Computed values

| Crystal | Space group | Functional | Remark | B/G | Longitudinal acoustic velocity [km/s] | Transverse elastic wave velocity vt [km/s] | Average elastic wave velocity vm [km/s] | T_Debye [K] | Theoretical minimum κL [W/m-K] |
|---|---|---|---|---|---|---|---|---|---|
| Cs2H6TeO6Cl2 | P21/c | DFT (r2SCAN) | - | 2.10 | 2.95 | 1.59 | 1.78 | 212 | 0.55 |
| Ba3Cu2Fe2O5Se2 | I4/mmm, no. 139 | DFT (r2SCAN) | - | 1.98 | 4.92 | 2.70 | 3.01 | 352 | 0.89 |
| C13H11N3O3 | Pc, no. 7 | r2SCAN+rVV10 | - | 3.05 | 3.78 | 1.80 | 2.03 | 287 | 0.93 |
| InSnF3 | Cm | r2SCAN+rVV10 | - | 1.37 | 2.05 | 1.25 | 1.38 | 153 | 0.35 |
| Ba8Bi5As | I-4, no. 82 | r2SCAN+rVV10 | metallic, and in good metals electrons carry most of the heat | 2.14 | 2.69 | 1.44 | 1.61 | 139 | 0.26 |
| Na2LiGaAs2 | Cmce | DFT (r2SCAN) | - | 1.47 | 4.40 | 2.63 | 2.91 | 316 | 0.72 |
| KAu3Sn3 | Pmmn | DFT (r2SCAN) | metallic, and in good metals electrons carry most of the heat | 2.89 | 3.03 | 1.47 | 1.65 | 170 | 0.40 |
| Ag7Hf6F31 | R-3 | DFT (r2SCAN) | - | 3.18 | 4.21 | 1.98 | 2.23 | 287 | 0.85 |